We ran r2SCAN meta-GGA on the (201) surface of PbGe₁₂Si₁₁O₄₈ (C2) (remark: perhaps lowered by a distortion) and found that its surface energy is 1.43 J/m².
We ran r2SCAN meta-GGA on the (202̄1) surface of Hf₂TaW₃ (P6₃/mmc) and found that its surface energy is 3.02 J/m².
When the (001) surface of alpha-LiFeO2-type lithium indium oxide is calculated with r2SCAN meta-GGA, the surface energy is 0.95 J/m².
We ran r2SCAN meta-GGA on the (01-18) surface of LaMg2Ni9 (R-3m) and found that its surface energy is 1.79 J/m².
We ran r2SCAN meta-GGA on the (112̄0) surface of Ru₃B₂ (P6̄2m) and found that its surface energy is 2.83 J/m².
We ran r2SCAN meta-GGA on the (001) surface of Li₄Ti₅O₁₂ (C2/c) and found that its surface energy is 0.84 J/m².
We ran DFT (PBEsol) on the (011̄2) surface of Ti₈C₃N₄ (R3̄m) and found that its surface energy is 1.80 J/m².
In the lab, Zr (α (hcp), P63/mmc) shows a mean surface energy of 1.9 J/m². When the (112̄1) surface of α-zirconium is calculated with r2SCAN meta-GGA, the surface energy is 1.84 J/m².
When the (0001) surface of Bi3Al3W2Se13 (P312) is calculated with r2SCAN+rVV10, the surface energy is 0.13 J/m².
When the (111) surface of half-Heusler ScAuSn (F4̄3m) is calculated with r2SCAN meta-GGA (remark: may be polar), the surface energy is 1.35 J/m².
When the (001) surface of Mg2SnTe4 (I-4) is calculated with r2SCAN+rVV10, the surface energy is 0.44 J/m².
When the (100) surface of Cs₆Pb₅GaBr₁₈ (P1̄) is calculated with r2SCAN+rVV10, the surface energy is 0.23 J/m².
When the (021) surface of Co₂Fe₂O₃N (Cmm2) is calculated with r2SCAN meta-GGA (remark: perhaps lowered by a distortion), the surface energy is 0.93 J/m².
We ran r2SCAN+rVV10 on the (123̄2) surface of UNF₃ (R3̄c) and found that its surface energy is 0.73 J/m².
When the (110) surface of Rb₂Li₂HfTe₄ (C222) is calculated with r2SCAN+rVV10, the surface energy is 0.33 J/m².
We ran r2SCAN meta-GGA on the (120) surface of MgCdZn₃O₅ (Pna2₁) and found that its surface energy is 1.14 J/m².
When the (010) surface of Rb₇TlCrMo₇Sb₈O₄₈ (Cm) (nonmagnetic calculation) is calculated with r2SCAN meta-GGA, the surface energy is 1.15 J/m².
When the (01-12) surface of SrCd2As6O18 (R-3m) is calculated with r2SCAN+rVV10, the surface energy is 1.02 J/m².
We ran r2SCAN+rVV10 on the (211) surface of Ba₂PdHfO₆ (Fm3̄m) and found that its surface energy is 1.88 J/m².
When the (100) surface of CdZn3As2Cl2 (Pmc21) is calculated with r2SCAN+rVV10, the surface energy is 0.56 J/m².
We ran r2SCAN meta-GGA on the (110) surface of Zr₂TiNi₂ (Pnnm) (nonmagnetic calculation) and found that its surface energy is 1.90 J/m².
When the (111̄) surface of In₈Ga₁₆AsN₂₃ (Pm) is calculated with r2SCAN meta-GGA, the surface energy is 1.51 J/m².
We ran r2SCAN+rVV10 on the (01-12) surface of Cs4Mg3GeI12 (R-3m) and found that its surface energy is 0.17 J/m².
When the (100) surface of La₂TiVO₆ (P2₁/c) is calculated with r2SCAN meta-GGA, the surface energy is 1.39 J/m².